When Sc$_3$Zn$_2$Ga in P4/mmm, no. 123 is calculated with r2SCAN, the ΔE$_f$ is -0.50 eV/atom. We ran r2SCAN on Fe8Co2Ga in C2/m and found that its ΔE$_f$ is -0.09 eV/atom. We ran r2SCAN on LiScNpS$_4$ in Imma, no. 74 and found that its ΔE$_f$ is -1.94 eV/atom. We ran r2SCAN+U+rVV10 on NaMnGe$_2$Cl$_8$ in P$\bar{1}$, no. 2 and found that its ΔE$_f$ is -1.18 eV/atom. We ran r2SCAN on La4Rh7As6 in Im-3m and found that its ΔE$_f$ is -1.03 eV/atom. We ran r2SCAN on Cs2K3TlF6 in C2/m and found that its ΔE$_f$ is -2.70 eV/atom. When Ge$_2$Br$_3$F in C2/m, no. 12 is calculated with r2SCAN+rVV10, the ΔE$_f$ is -0.91 eV/atom. We ran r2SCAN on Sr$_6$Ca$_{12}$Mg in R$\bar{3}$, no. 148 and found that its ΔE$_f$ is 0.08 eV/atom. We ran r2SCAN on FeNi$_3$B$_2$ in Fmm2, no. 42 and found that its ΔE$_f$ is -0.23 eV/atom. We ran r2SCAN+rVV10 on C$_{14}$H$_{10}$Br$_3$N$_5$O$_4$ in P$\bar{1}$, no. 2 and found that its ΔE$_f$ is -0.24 eV/atom. We ran r2SCAN+U on LiSm$_2$FeO$_6$ in R$\bar{3}$, no. 148 and found that its ΔE$_f$ is -2.73 eV/atom. When Hf$_4$InGeN$_2$ in P$\bar{6}$m2, no. 187 is calculated with r2SCAN, the ΔE$_f$ is -1.16 eV/atom. We ran r2SCAN+U+rVV10 on TlCoCl$_4$ in P$\bar{1}$, no. 2 and found that its ΔE$_f$ is -0.86 eV/atom. When La$_2$Pd$_2$Zn in P4/mbm, no. 127 is calculated with r2SCAN, the ΔE$_f$ is -0.73 eV/atom. When CsAgCeCl6 in P-31c is calculated with r2SCAN+rVV10, the ΔE$_f$ is -1.95 eV/atom. We ran r2SCAN+rVV10 on Cd$_2$AsCl in Pmma, no. 51 and found that its ΔE$_f$ is -0.59 eV/atom.